With DFT (r2SCAN), we obtain for LaCo₂Al (R3̄m) a heat of formation of -0.22 eV/atom. Calculations on Rb₂NiCrSe₄ (Fddd) with r2SCAN+rVV10 yield a heat of formation of -0.86 eV/atom. With DFT (r2SCAN), we obtain for Cu₂Au₄AlSn (R3̄m) a heat of formation of -0.11 eV/atom. Calculations on ZnSnTeO₆ (P3̄1c) with DFT (r2SCAN) yield a heat of formation of -1.40 eV/atom. Calculations on In₄SnS₇ (Pmn2₁) with r2SCAN+rVV10 yield a heat of formation of -0.62 eV/atom. Calculations on LiPuF₄ (I4₁/a) with r2SCAN+U yield a heat of formation of -3.83 eV/atom. With DFT (r2SCAN), we obtain for La₃Mg₇Pt₄ (C2/m) a heat of formation of -0.77 eV/atom. Calculations on BaMgZn₃ (P4₂/mmc) with DFT (r2SCAN) yield a heat of formation of -0.15 eV/atom. Calculations on Li₃PaNp₂Te₆ (C2/m) with r2SCAN+rVV10 yield a heat of formation of -1.20 eV/atom. Calculations on AgBi₃O₆ (Cmc2₁) with DFT (r2SCAN) yield a heat of formation of -0.92 eV/atom. Calculations on C₁₇H₁₂O₄ (P1̄) with r2SCAN+rVV10 yield a heat of formation of -0.22 eV/atom. Calculations on La₂Ni₃InGe₄ (P4̄m2) with DFT (r2SCAN) yield a heat of formation of -0.65 eV/atom.